Calculated properties

formula & space group & theory & energy relative to the composition-weighted average of K$_2$PdH$_3$Cl and K$_2$PdH$_3$Br in their Amm2 forms [meV per atom] \\
\hline
K$_4$Pd$_2$H$_6$BrCl & Imm2 & HSE06 & 0.952 \\